Formula & Space group & System & Functional & Remark & Result \\
\hline
V2NbTa2C5 & R3m & - & SCAN+rVV10 & - & near-Fermi-level density of states (DOS, window half-width ≈ 0.4 eV) 0.429 states/eV per atom \\
Ti2NbPd8 & P-1 & - & BEEF-vdW & - & near-Fermi-level density of states (DOS, window half-width ≈ 0.4 eV) 0.620 states/eV per atom \\
Cu2Sb2S5 & - & Ti substituting for Sb in a sheet, 1 in 8 & HISS+SOC & doubtful: the cells may differ in a second way, such as a distortion that only some of them made, so their differences needn't come from the stated change & near-Fermi-level density of states (DOS, window half-width ≈ 0.4 eV) 0.335 states/eV per atom \\
Nb5Se4 & I4/m & Si substituting for Nb (7-fold site), 1 in 15 & r2SCAN meta-GGA & - & near-Fermi-level density of states (DOS, window half-width ≈ 0.4 eV) 0.490 states/eV per atom \\
alpha-yttrium dicarbide & - & $\mathrm{Br_{C}}$ center, 1 in every 16 substituted & GGA-PBEsol & - & near-Fermi-level density of states (DOS, window half-width ≈ 0.4 eV) 0.260 states/eV per atom \\
lanthanum monogermanide & P2$_{1}$/m & - & v2-sregTM & - & near-Fermi-level density of states (DOS, window half-width ≈ 0.4 eV) 0.772 states/eV per atom \\
AlCo$_{6}$Ti & P4/mmm & neutral $\mathrm{V_{Co}}$ center (next to 2 Al, 8 Co and 2 Ti), 32 atoms per supercell & GGA-PBEsol & - & near-Fermi-level density of states (DOS, window half-width ≈ 0.4 eV) 1.275 states/eV per atom; spin polarisation near the Fermi level -58.91 %; total spin moment m$_{s}$ of the cell 23.9 Bohr magnetons; maximum local spin moment 1.394 Bohr magnetons \\
D022 InPd$_{3}$ & - & - & BEEF-vdW & - & near-Fermi-level density of states (DOS, window half-width ≈ 0.4 eV) 0.513 states/eV per atom \\
V3WMn4 & Pmmm & - & rMS-RPBEl & - & near-Fermi-level density of states (DOS, window half-width ≈ 0.4 eV) 0.600 states/eV per atom \\
TiPd14Sn & P4/mmm & neutral Pd vacancy (site 1 of 5), 32-atom cell & HSE06 hybrid DFT & - & near-Fermi-level density of states (DOS, window half-width ≈ 0.4 eV) 0.675 states/eV per atom \\
Au$_{3}$Sc$_{4}$Sn & R$\bar{3}$m & $\mathrm{Zn_{Sn}}$ center, 1 in every 4 substituted & GGA-PBEsol & - & near-Fermi-level density of states (DOS, window half-width ≈ 0.4 eV) 0.853 states/eV per atom \\
Cl$_{6}$Fr$_{2}$Ta & Fm$\bar{3}$m & $\mathrm{S_{Cl}}$ center, 1 in every 24 substituted & HSE03 & doubtful: the cells may be in different spin or electronic states, so their differences needn't come from the stated change & near-Fermi-level density of states (DOS, window half-width ≈ 0.4 eV) 0.549 states/eV per atom \\